DFT results

Task: estimate the HSE06 result for Hg2SeTe (space group No. 121) (remark: doubtful: it includes the strain energy of another functional's geometry).
Answer: energy relative to the P-4m2 order with 33% unlike pairs -0.891 meV/atom